At the r²SCAN level, a free-standing 1.12 nm thick (101) film of Al<sub>2</sub>Cu (I4/mcm) (18 atomic layers, both faces Al-terminated and cut 0.34 Å above the next Cu layer, with 4.3 Cl atoms/nm² adsorbed in an ordered layer on the top face, 300 K, current along [1-1-1]) (remark: not checked against measurements; for the clean film: partly reconstructed from the ideal cut) shows a ballistic conductance normalised by that of the bare film for the same transport direction of 0.800.
According to HSE06, Y on Al's site next to a vacancy of Al in wurtzite AlN (P63mc) (charge -2, spin 1/2, about Cs symmetry, nucleus: Al with 4 N at 1.86 to 1.92 Å, 1.86 Å from the atom with the most spin, mean of 2 alike) has a ²⁷Al C<sub>Q</sub> of 5.18 MHz, an asymmetry of the EFG tensor of 0.15, an atomic spin population (Voronoi partitioning) of 0.001 electrons, a s contribution to the site's PAW-sphere spin magnetisation of -0.003 electrons, a PAW-sphere p spin population of the atom of -0.005 electrons and a d-orbital spin population in the atom's PAW sphere of 0.004 electrons.
At the LAK on r2SCAN geometries level, an O atom (bonded to 3 In and 2 Ga at 2.00 to 2.59 Å) in amorphous In-Ga-O with In:Ga = 3:1 (defect-free, quenched sample 7) (remark: such values missed their lab check; a learned potential made the glass) shows a ¹⁷O quadrupole coupling C_Q (eQV_zz/h) of 2.20 MHz.
According to HSE06-D3(BJ)//r2SCAN+rVV10, the etch step (*N)2SnF2 + HF(g) + H2O(g) → (*N)SnF3···*NH + H2O(g) (HF adding across the Sn-N back bond, with H2O as the proton's relay; once the site has reacted with 1 HF; Sn in place of the reacting Si atom; the site also has a dative bond to *NH2) on β-Si3N4(0001) with 6.0 NH2 and 6.0 NH per nm² (1.50 nm² cell) (remark: not checked against measurements; a proton is already shared or passed in the adsorbed state) has an E<sub>coads</sub> (both molecules before reaction, negative when bound) of -1.34 eV.
According to ωB97X-D3(BJ), the reactant complex of the gas-phase abstraction Cu(Me-amd) + H → Cu(CH3NC(CH3)NCH2) + H2 (doublet; Me-amd: N,N'-dimethylacetamidinate) has an entropy relative to the separated reactants at 298 K and 1 bar of -91.3 J/(mol K), a length of the extra copper-hydrogen bond connecting the two reaction partners of 1.51 Å, a Cu-H Mayer bond order (extra bond between the reactants) of 0.90, a net charge of the first reactant fragment from Hirshfeld population analysis of 0.22 e and a net spin population (α − β) on the first reactant moiety of 0.90.
According to LAK on r2SCAN geometries, an In atom (neighbours O at 2.08, 2.10 and 2.14 Å; nearest metal Zn at 2.96 Å; 3.41 Å from the defect) with the most spin in its sphere at an O vacancy holding one H (charge 0; as H on metal; the missing O was bonded to 4 Zn; nearest metals Zn at 1.8 Å, Zn at 2.2 Å, Zn at 2.8 Å, Zn at 2.9 Å and In at 3.4 Å) in amorphous In-Ga-Zn oxide (In:Ga:Zn = 1:3:6) (remark: not checked against measurements; a learned potential made the glass; it may ionize in a larger cell; the isotropic part lacks core polarization; this form is never the stable one in HSE06) has an A<sub>iso</sub>(¹¹⁵In) of 6799 MHz, a smallest-magnitude eigenvalue of the In-115 hyperfine matrix of 6727 MHz, a ¹¹⁵In HFCC (intermediate-magnitude principal component) of 6732 MHz and a principal ¹¹⁵In hyperfine coupling constant of greatest magnitude of 6939 MHz.
According to HSE06 on r2SCAN+rVV10 geometries, Mg-doped monoclinic Hf<sub>0.5</sub>Zr<sub>0.5</sub>O<sub>2</sub> (P21/c) with Mg on 6.25% of cation sites and charge-compensating vacancies on 3.12% of O sites (clamped to the polar phase's (111) plane at -2% biaxial strain, in its own lowest orientation, one quasi-random Hf15Zr15Mg2O62 cell) (remark: not checked against measurements; the monoclinic phase is strongly distorted) has a HOMO offset relative to the polar Pca2_1 film, with levels aligned at the anions of -0.12 eV and a conduction band edge relative to that of the polar Pca21 film, with levels aligned at the anions of -0.06 eV.
At the HSE06 level, interstitial N in monoclinic ZrO2 (P21/c) (net spin 1 μB at charge -2 and 0 μB at charge -3) (remark: one charge is never the lowest (negative U); such values missed their lab check) shows an emission FWHM at 0 K for electron capture in charge state -2 of 0.48 eV.
At the rev-vdW-DF2 level, sub-surface interstitial oxygen below tetragonal MoSi<sub>2</sub>(110) with Mo/Si termination (the most weakly bound atom of an adsorbed layer of 9.3 O atoms/nm² (5 per cell), with the others left on the surface, most stable site 2.15 to 4.3 Å deep) shows a Δr<sub>max</sub> of the host atoms (due to all O in the cell) of 1.15 Å and a total strain energy of the substrate in the simulation cell, arising from all its O atoms of 3.33 eV.
According to r2SCAN+rVV10//rev-vdW-DF2, the reaction SiH3CH3* → CH3* + SiH3* on Si-terminated PtSi(011) (axes b < a < c) precovered with 5.1 F per nm² (1.58 nm² cell) (remark: the same calculation in rev-vdW-DF2 missed its lab check on clean surfaces' barriers; it may split as it lands) has an E<sub>a</sub> from the adsorbed reactant of 2.27 eV.
At the transition-state theory with Eckart tunneling on PW6B95-D3(BJ)//ωB97X-D3(BJ) level, the gas-phase protolysis NbI5 + HN(CH3)2 → Nb(N(CH3)2)I4 + HI (remark: the same calculation in ωB97M-V missed its lab check on rates; one step's saddle wasn't found in DFT) shows a log10 k<sub>HPL</sub> at 100 °C (k in cm³/molecule/s) of -17.7, a log10 k<sub>HPL</sub> at 200 °C (k in cm³/molecule/s) of -17.0, a log10 k<sub>HPL</sub> at 300 °C (k in cm³/molecule/s) of -16.6 and a log10 k<sub>HPL</sub> at 400 °C (k in cm³/molecule/s) of -16.2.
At the r²SCAN level, Rh<sub>i</sub> migration in CHf (Fm-3m) (remark: not checked against measurements) shows a migration energy for three-dimensional diffusion of 1.51 eV, a dissolution energy of Rh at the rate-limiting saddle point (reference: bulk rhodium) of 8.94 eV, an energy of the true interstitial relative to the lowest-energy configuration, in which it occupies a host site of 0.91 eV and an E<sub>m</sub> for the direct interstitial mechanism, solute never residing on a host site of 0.60 eV.
At the CCSD(T)//ωB97X-D3(BJ) level, the gas-phase abstraction Si(CH3)3(N(CH3)2) + O → Si(CH2)(CH3)2(N(CH3)2) + OH shows a reaction enthalpy ΔH<sub>r</sub> (298 K) of -3.9 kJ mol⁻¹.
According to rev-vdW-DF2, AlBrI<sub>2</sub> adsorbate on D0₂₃-type ZrAl<sub>3</sub>(110), Al termination (remark: some starts fell apart, so it may be short-lived) has a nearest surface Zr distance from adsorbate Al of 2.79 Å, a shortest adsorbate-surface Al-Al bond length of 2.85 Å, a nearest surface Al distance from adsorbate Br of 2.53 Å, a nearest surface Al distance from adsorbate I of 2.87 Å, a r(Al–Br) within the adsorbate of 2.61 Å and a max. Al-I bond length (adsorbate) of 2.74 Å.
According to HSE06, interstitial hydrogen in amorphous indium gallium zinc oxide (In:Ga:Zn = 5:1:3) (168-atom sample no. 1) (remark: a learned potential made the glass; the activation energy is too high, to judge by measurements) has a long-range migration barrier from the lowest-energy site, charge state +1 of 1.20 eV.
According to PBEsol on HSE06 geometries, Sr on Hf's site next to Ta on Hf's site in HfO2 (Pca21) (charge 0, spin 1/2, about C1 symmetry, nucleus: Ta with 7 O at 1.85 to 2.27 Å, part of the defect, 3.71 Å from the atom with the most spin) (remark: transition-metal guests' couplings missed their lab check; this charge is never the stable one; the electron may be partly the host's own; the isotropic part lacks core polarization) has an anisotropic hf constant b(¹⁸¹Ta) (defined by A∥ = a + 2b) of 0.08 MHz.